Simulation summary

hexagonal AlNiLa3S7 in No. 173 by r²SCAN => modulus of elasticity in shear 28 GPa, elastic modulus 73 GPa
orthorhombic Pt2MoTi in No. 51 by r²SCAN (remark: the magnetic order is undecided) => net spin moment 0.02 μ_B/atom
orthorhombic Nb2TaN5 in No. 36 by r2SCANh => atomic volume 12.7 Å^3/atom
SrCr4N4 in I4/m, (130) surface by r²SCAN => work function Φ 2.85 eV
triclinic TaGa2O5 in No. 1 by r²SCAN => calculated E_gap 3.47 eV
rhombohedral ScMnCdHoO6 in No. 146 by r2SCAN+U => atomic volume 11.5 Å^3/atom
rock-salt ThAs by r2SCAN+rVV10 => mass per unit volume 9.48 g/cm³, energy relative to competing phases -220 meV/atom, cohesive energy 6.31 eV/atom, N(E_F) 0.64 per eV per atom
cubic RuFeTaSi in No. 216, double counting: fixed, bands: r2scan, kelvin: 600 by r2SCAN+DMFT at 600 K with a fixed double counting => magnetic-ion share of the DMFT DOS at the gap edge where that share is smaller (0 if gapless or if a wide band sets the gap) 0.00 %
hexagonal NbN in No. 189 by r²SCAN => mass per unit volume 7.75 g/cm³, energy relative to competing phases -103 meV/atom, cohesive energy 6.95 eV/atom, N(E_F) 0.12 per eV per atom; vs measured: NbN (NaCl type, Fm-3m): cohesive energy = 7.49 eV per atom; NbN (phase not stated): density = 8470 kg/m³, or 8.47 g/cm³
orthorhombic BeLi2Cl4 in No. 31 by r2SCAN0 => calculated E_gap 8.06 eV
tetragonal Ga4RhCo2 in No. 139 by r²SCAN => K_0 154 GPa
triclinic GeSi2H in No. 2, (111) face by r²SCAN => surface formation energy 0.97 J/m²
monoclinic GaCoYTe5 in No. 12 by r2SCAN+rVV10 (remark: the magnetic order is undecided) => maximum local magnetic moment 0.51 μ_B, magnetization 0.01 T, magnitude of the spin polarization at the Fermi level 47 %, energy by which FM order is favored over the best competing order 0.0 meV per magnetic atom
monoclinic GaLuO in No. 15 by r²SCAN => mass per unit volume 9.04 g/cm³, energy relative to competing phases 72 meV/atom, cohesive energy 5.63 eV/atom, N(E_F) 0.12 per eV per atom
tetragonal AuCu2Ge in No. 123 by r²SCAN => mass per unit volume 11.45 g/cm³, energy relative to competing phases 135 meV/atom, cohesive energy 3.67 eV/atom, N(E_F) 0.26 per eV per atom
rhombohedral BiPd6 in No. 166 by r²SCAN => mass per unit volume 12.38 g/cm³, cohesive energy 3.97 eV/atom, N(E_F) 0.499 per eV per atom